Simulation summary

gaseous Si(CF3)3, name: tris(trifluoromethyl)silicon
functional: binary-encounter-Bethe (BEB) theory on Hartree-Fock orbitals with an ωB97M-V threshold
remark: not checked against measurements
total electron-impact ionization cross section at 100 eV: 14.1 Å²
total electron-impact ionization cross section at 200 eV: 13.3 Å²
total electron-impact ionization cross section at 500 eV: 8.94 Å²
total electron-impact ionization cross section at 1000 eV: 5.75 Å²

gaseous InCl2(OtBu), name: (tert-butoxo)dichloroindium
functional: binary-encounter-Bethe (BEB) theory on Hartree-Fock orbitals with an ωB97M-V threshold
remark: not checked against measurements
total electron-impact ionization cross section at 100 eV: 20.5 Å²
total electron-impact ionization cross section at 200 eV: 16.7 Å²
total electron-impact ionization cross section at 500 eV: 10.0 Å²
total electron-impact ionization cross section at 1000 eV: 6.13 Å²

gaseous TiEtCl3, name: trichloro(ethyl)titanium
functional: binary-encounter-Bethe (BEB) theory on Hartree-Fock orbitals with an ωB97M-V threshold
remark: not checked against measurements; Hartree-Fock's electronic state may differ from DFT's
total electron-impact ionization cross section at 100 eV: 16.7 Å²
total electron-impact ionization cross section at 200 eV: 13.2 Å²
total electron-impact ionization cross section at 500 eV: 7.74 Å²
total electron-impact ionization cross section at 1000 eV: 4.68 Å²

gaseous AlCl3(SMe2), name: trichloro(dimethyl sulfide)aluminium
functional: binary-encounter-Bethe (BEB) theory on Hartree-Fock orbitals with an ωB97M-V threshold
remark: not checked against measurements
total electron-impact ionization cross section at 100 eV: 19.5 Å²
total electron-impact ionization cross section at 200 eV: 15.1 Å²
total electron-impact ionization cross section at 500 eV: 8.63 Å²
total electron-impact ionization cross section at 1000 eV: 5.17 Å²

gaseous CoCl2(OH), name: dichloro(hydroxo)cobalt
functional: binary-encounter-Bethe (BEB) theory on Hartree-Fock orbitals with an ωB97M-V threshold
remark: not checked against measurements; Hartree-Fock's electronic state may differ from DFT's
total electron-impact ionization cross section at 100 eV: 9.92 Å²
total electron-impact ionization cross section at 200 eV: 8.20 Å²
total electron-impact ionization cross section at 500 eV: 5.04 Å²
total electron-impact ionization cross section at 1000 eV: 3.13 Å²

gaseous (SiH3)2O, name: disiloxane
functional: binary-encounter-Bethe (BEB) theory on Hartree-Fock orbitals with an ωB97M-V threshold
remark: not checked against measurements
total electron-impact ionization cross section at 100 eV: 8.88 Å²
total electron-impact ionization cross section at 200 eV: 6.90 Å²
total electron-impact ionization cross section at 500 eV: 3.98 Å²
total electron-impact ionization cross section at 1000 eV: 2.39 Å²

gaseous Si(OMe)3(OtBu), name: (tert-butoxy)trimethoxysilane
functional: binary-encounter-Bethe (BEB) theory on Hartree-Fock orbitals with an ωB97M-V threshold
remark: not checked against measurements
total electron-impact ionization cross section at 100 eV: 26.0 Å²
total electron-impact ionization cross section at 200 eV: 21.5 Å²
total electron-impact ionization cross section at 500 eV: 12.9 Å²
total electron-impact ionization cross section at 1000 eV: 7.92 Å²

gaseous IrO2Br, name: bromodioxoiridium
functional: binary-encounter-Bethe (BEB) theory on Hartree-Fock orbitals with an ωB97M-V threshold
remark: not checked against measurements; Hartree-Fock's electronic state may differ from DFT's
total electron-impact ionization cross section at 100 eV: 10.0 Å²
total electron-impact ionization cross section at 200 eV: 8.34 Å²
total electron-impact ionization cross section at 500 eV: 5.11 Å²
total electron-impact ionization cross section at 1000 eV: 3.16 Å²

gaseous InBr3(NHMe2), name: tribromo(dimethylamine)indium
functional: binary-encounter-Bethe (BEB) theory on Hartree-Fock orbitals with an ωB97M-V threshold
remark: not checked against measurements
total electron-impact ionization cross section at 100 eV: 22.0 Å²
total electron-impact ionization cross section at 200 eV: 17.2 Å²
total electron-impact ionization cross section at 500 eV: 10.0 Å²
total electron-impact ionization cross section at 1000 eV: 6.07 Å²

gaseous GaCl2(NSi2H6), name: dichloro(disilylamido)gallium
functional: binary-encounter-Bethe (BEB) theory on Hartree-Fock orbitals with an ωB97M-V threshold
remark: not checked against measurements
total electron-impact ionization cross section at 100 eV: 17.2 Å²
total electron-impact ionization cross section at 200 eV: 13.5 Å²
total electron-impact ionization cross section at 500 eV: 7.93 Å²
total electron-impact ionization cross section at 1000 eV: 4.84 Å²

gaseous AsFBr2, name: dibromofluoroarsine
functional: binary-encounter-Bethe (BEB) theory on Hartree-Fock orbitals with an ωB97M-V threshold
remark: not checked against measurements
total electron-impact ionization cross section at 100 eV: 11.0 Å²
total electron-impact ionization cross section at 200 eV: 8.55 Å²
total electron-impact ionization cross section at 500 eV: 4.95 Å²
total electron-impact ionization cross section at 1000 eV: 2.98 Å²

gaseous ZrCl3(OtBu), name: (tert-butoxo)trichlorozirconium
functional: binary-encounter-Bethe (BEB) theory on Hartree-Fock orbitals with an ωB97M-V threshold
remark: not checked against measurements; Hartree-Fock's electronic state may differ from DFT's
total electron-impact ionization cross section at 100 eV: 23.6 Å²
total electron-impact ionization cross section at 200 eV: 18.8 Å²
total electron-impact ionization cross section at 500 eV: 11.1 Å²
total electron-impact ionization cross section at 1000 eV: 6.70 Å²

gaseous YCl3, name: yttrium trichloride
functional: binary-encounter-Bethe (BEB) theory on Hartree-Fock orbitals with an ωB97M-V threshold
remark: not checked against measurements; Hartree-Fock's electronic state may differ from DFT's
total electron-impact ionization cross section at 100 eV: 12.6 Å²
total electron-impact ionization cross section at 200 eV: 9.74 Å²
total electron-impact ionization cross section at 500 eV: 5.61 Å²
total electron-impact ionization cross section at 1000 eV: 3.37 Å²

gaseous i-C3F7I, name: heptafluoro-2-iodopropane
functional: binary-encounter-Bethe (BEB) theory on Hartree-Fock orbitals with an ωB97M-V threshold
remark: not checked against measurements
total electron-impact ionization cross section at 100 eV: 14.4 Å²
total electron-impact ionization cross section at 200 eV: 12.8 Å²
total electron-impact ionization cross section at 500 eV: 8.34 Å²
total electron-impact ionization cross section at 1000 eV: 5.29 Å²

gaseous InH3, name: indium trihydride
functional: binary-encounter-Bethe (BEB) theory on Hartree-Fock orbitals with an ωB97M-V threshold
remark: not checked against measurements
total electron-impact ionization cross section at 100 eV: 5.33 Å²
total electron-impact ionization cross section at 200 eV: 4.27 Å²
total electron-impact ionization cross section at 500 eV: 2.61 Å²
total electron-impact ionization cross section at 1000 eV: 1.62 Å²

gaseous CO(OH)2, name: carbonic acid
functional: binary-encounter-Bethe (BEB) theory on Hartree-Fock orbitals with an ωB97M-V threshold
remark: not checked against measurements
total electron-impact ionization cross section at 100 eV: 6.02 Å²
total electron-impact ionization cross section at 200 eV: 5.33 Å²
total electron-impact ionization cross section at 500 eV: 3.41 Å²
total electron-impact ionization cross section at 1000 eV: 2.14 Å²

gaseous NbF5(C2H4), name: (ethylene)pentafluoroniobium
functional: binary-encounter-Bethe (BEB) theory on Hartree-Fock orbitals with an ωB97M-V threshold
remark: not checked against measurements; Hartree-Fock's electronic state may differ from DFT's
total electron-impact ionization cross section at 100 eV: 12.0 Å²
total electron-impact ionization cross section at 200 eV: 10.9 Å²
total electron-impact ionization cross section at 500 eV: 7.14 Å²
total electron-impact ionization cross section at 1000 eV: 4.53 Å²

gaseous CoF2, name: cobalt difluoride
functional: binary-encounter-Bethe (BEB) theory on Hartree-Fock orbitals with an ωB97M-V threshold
remark: not checked against measurements; Hartree-Fock's electronic state may differ from DFT's
total electron-impact ionization cross section at 100 eV: 4.91 Å²
total electron-impact ionization cross section at 200 eV: 4.74 Å²
total electron-impact ionization cross section at 500 eV: 3.34 Å²
total electron-impact ionization cross section at 1000 eV: 2.19 Å²

gaseous B(iPr)Cl2, name: dichloro(isopropyl)borane
functional: binary-encounter-Bethe (BEB) theory on Hartree-Fock orbitals with an ωB97M-V threshold
remark: not checked against measurements
total electron-impact ionization cross section at 100 eV: 15.0 Å²
total electron-impact ionization cross section at 200 eV: 11.8 Å²
total electron-impact ionization cross section at 500 eV: 6.86 Å²
total electron-impact ionization cross section at 1000 eV: 4.14 Å²

gaseous AsOCl2, name: dichlorooxoarsenic
functional: binary-encounter-Bethe (BEB) theory on Hartree-Fock orbitals with an ωB97M-V threshold
remark: not checked against measurements; its ionization threshold is unsure
total electron-impact ionization cross section at 100 eV: 9.71 Å²
total electron-impact ionization cross section at 200 eV: 7.71 Å²
total electron-impact ionization cross section at 500 eV: 4.52 Å²
total electron-impact ionization cross section at 1000 eV: 2.73 Å²

gaseous Si(OH)4, name: tetrahydroxysilane
functional: binary-encounter-Bethe (BEB) theory on Hartree-Fock orbitals with an ωB97M-V threshold
remark: not checked against measurements; its ionization threshold is unsure
total electron-impact ionization cross section at 100 eV: 9.25 Å²
total electron-impact ionization cross section at 200 eV: 8.00 Å²
total electron-impact ionization cross section at 500 eV: 5.01 Å²
total electron-impact ionization cross section at 1000 eV: 3.12 Å²

gaseous ZrCl2(OMe)2, name: dichlorodimethoxozirconium
functional: binary-encounter-Bethe (BEB) theory on Hartree-Fock orbitals with an ωB97M-V threshold
remark: not checked against measurements; Hartree-Fock's electronic state may differ from DFT's
total electron-impact ionization cross section at 100 eV: 17.9 Å²
total electron-impact ionization cross section at 200 eV: 14.5 Å²
total electron-impact ionization cross section at 500 eV: 8.61 Å²
total electron-impact ionization cross section at 1000 eV: 5.25 Å²

gaseous SnCl3(NCO), name: trichloro(isocyanato)tin
functional: binary-encounter-Bethe (BEB) theory on Hartree-Fock orbitals with an ωB97M-V threshold
remark: not checked against measurements
total electron-impact ionization cross section at 100 eV: 14.9 Å²
total electron-impact ionization cross section at 200 eV: 11.9 Å²
total electron-impact ionization cross section at 500 eV: 7.02 Å²
total electron-impact ionization cross section at 1000 eV: 4.26 Å²

gaseous BMeBr2, name: dibromo(methyl)borane
functional: binary-encounter-Bethe (BEB) theory on Hartree-Fock orbitals with an ωB97M-V threshold
remark: not checked against measurements
total electron-impact ionization cross section at 100 eV: 11.6 Å²
total electron-impact ionization cross section at 200 eV: 8.81 Å²
total electron-impact ionization cross section at 500 eV: 5.00 Å²
total electron-impact ionization cross section at 1000 eV: 2.99 Å²